Within PET-OMat-S (machine-learned potential), FePdCu2 (space group P4mm) is found to have a polycrystalline shear modulus in the Voigt-Reuss-Hill approximation of 57.07 GPa, an isotropic Young's modulus in the Voigt–Reuss–Hill (VRH) scheme of 151.2 GPa, an elastic stiffness constant C11 of 231.4 GPa, an elastic stiffness constant C12 of 78.10 GPa, an elastic stiffness constant C13 of 127.2 GPa and an elastic stiffness constant C33 of 170.2 GPa.

InGa2AlSb4 (space group P-42m) was studied in PET-MAD-S 1.6 (machine-learned potential), where its polycrystalline shear modulus in the Voigt-Reuss-Hill approximation equals 24.67 GPa, its isotropic Young's modulus in the Voigt–Reuss–Hill (VRH) scheme equals 62.88 GPa, its elastic stiffness constant C11 equals 68.08 GPa, its elastic stiffness constant C12 equals 35.02 GPa, its elastic stiffness constant C13 equals 35.51 GPa and its elastic stiffness constant C33 equals 70.25 GPa.

tetragonal scheelite bismuth vanadate (space group I41/a) was studied in GGA-PBEsol, where its polycrystalline shear modulus in the Voigt-Reuss-Hill approximation equals 49.18 GPa, its isotropic Young's modulus in the Voigt–Reuss–Hill (VRH) scheme equals 131.9 GPa, its elastic stiffness constant C11 equals 210.6 GPa, its elastic stiffness constant C12 equals 123.0 GPa and its elastic stiffness constant C13 equals 100.8 GPa.

Within MACE-MPA-0 (machine-learned potential), InAuNiSn (space group P3m1) is found to have a polycrystalline shear modulus in the Voigt-Reuss-Hill approximation of 30.34 GPa, an isotropic Young's modulus in the Voigt–Reuss–Hill (VRH) scheme of 81.15 GPa, an elastic stiffness constant C11 of 113.1 GPa, an elastic stiffness constant C12 of 67.05 GPa, an elastic stiffness constant C13 of 57.84 GPa and an elastic stiffness constant C33 of 162.7 GPa.

BaAgCuSi (space group R3m) was studied in PET-MAD-S 1.6 (machine-learned potential), where its polycrystalline shear modulus in the Voigt-Reuss-Hill approximation equals 24.52 GPa, its isotropic Young's modulus in the Voigt–Reuss–Hill (VRH) scheme equals 63.78 GPa, its elastic stiffness constant C11 equals 101.9 GPa, its elastic stiffness constant C12 equals 39.06 GPa, its elastic stiffness constant C13 equals 31.44 GPa and its elastic stiffness constant C33 equals 77.49 GPa.

Within PET-OMat-S (machine-learned potential), CuNi2InSb (space group P3m1) is found to have a polycrystalline shear modulus in the Voigt-Reuss-Hill approximation of 45.03 GPa, an isotropic Young's modulus in the Voigt–Reuss–Hill (VRH) scheme of 119.0 GPa, an elastic stiffness constant C11 of 180.1 GPa, an elastic stiffness constant C12 of 104.7 GPa, an elastic stiffness constant C13 of 62.61 GPa and an elastic stiffness constant C33 of 186.1 GPa.

Pd3MgO6 (space group Cmmm) was studied in GGA-PBEsol, where its polycrystalline shear modulus in the Voigt-Reuss-Hill approximation equals 67.47 GPa, its isotropic Young's modulus in the Voigt–Reuss–Hill (VRH) scheme equals 181.2 GPa, its VRH Poisson's ratio equals 0.343, its longitudinal wave velocity of the polycrystalline aggregate equals 6.481 km s⁻¹ and its polycrystalline transverse sound velocity equals 3.168 km s⁻¹.

AuSnSb (space group F-43m) was studied in PET-OMat-S (machine-learned potential), where its polycrystalline shear modulus in the Voigt-Reuss-Hill approximation equals 8.37 GPa, its isotropic Young's modulus in the Voigt–Reuss–Hill (VRH) scheme equals 24.14 GPa, its elastic stiffness constant C11 equals 88.65 GPa, its elastic stiffness constant C12 equals 58.16 GPa, its elastic stiffness constant C44 equals 5.48 GPa and its VRH Poisson's ratio equals 0.441.